Bi4PO4I (space group C2/m), +2% equibiaxial strain in (010), other strain components zero | DFT-PBEsol | theoretical bandgap energy 0.34 eV
ZrTi7N8 (space group C2/m), +1% equibiaxial strain in (001), other strain components zero | DFT-PBEsol | theoretical bandgap energy 0.00 eV